Computed values

magnesium mercury selenide Mg2HgSe3 [Cc] by r2SCAN+rVV10 -> centroid of the Mg-projected phonon DOS 250 cm^-1, centroid of the Hg-projected phonon DOS 59 cm^-1, centroid of the Se-projected phonon DOS 139 cm^-1
Pb3O(BO3)F [Pbcm] by r2SCAN+rVV10 -> centroid of the Pb-projected phonon DOS 85 cm^-1, centroid of the B-projected phonon DOS 873 cm^-1, centroid of the O-projected phonon DOS 429 cm^-1, centroid of the F-projected phonon DOS 144 cm^-1
silver copper fluoride AgCuF3 [P-1] by r2SCAN meta-GGA -> centroid of the Ag-projected phonon DOS 78 cm^-1, centroid of the Cu-projected phonon DOS 213 cm^-1, centroid of the F-projected phonon DOS 255 cm^-1
Al(TeO3)F [P2_1/c] by r2SCAN meta-GGA -> centroid of the Al-projected phonon DOS 420 cm^-1, centroid of the Te-projected phonon DOS 193 cm^-1, centroid of the O-projected phonon DOS 469 cm^-1, centroid of the F-projected phonon DOS 348 cm^-1
barium zinc oxide Ba3ZnO4 [R-3c] by r2SCAN meta-GGA -> centroid of the Ba-projected phonon DOS 99 cm^-1, centroid of the Zn-projected phonon DOS 186 cm^-1, centroid of the O-projected phonon DOS 298 cm^-1
Li2ZnGeO4 [Pmn2_1] by r2SCAN meta-GGA -> centroid of the Li-projected phonon DOS 438 cm^-1, centroid of the Zn-projected phonon DOS 186 cm^-1, centroid of the Ge-projected phonon DOS 296 cm^-1, centroid of the O-projected phonon DOS 470 cm^-1
strontium zinc phosphide Sr2ZnP2 [Ibam] by r2SCAN+rVV10 -> centroid of the Sr-projected phonon DOS 113 cm^-1, centroid of the Zn-projected phonon DOS 149 cm^-1, centroid of the P-projected phonon DOS 222 cm^-1
yttrium iridium oxide Y5Ir2O12 [C2/m] by r2SCAN meta-GGA -> centroid of the Y-projected phonon DOS 182 cm^-1, centroid of the Ir-projected phonon DOS 191 cm^-1, centroid of the O-projected phonon DOS 422 cm^-1